Computed values

r2SCAN meta-GGA predicts that a Si dangling bond (three O back bonds) near the SiO2/Si(001) interface (model 3) (3.6 Å into the amorphous SiO2 from interface 2, total charge 0, reaction: Si-H + NH3 → Si-NH2 + H2) (remark: one path at one site in one model; the reactants have a lower arrangement; not checked against measurements) has an activation energy of the forward reaction of 1.39 eV.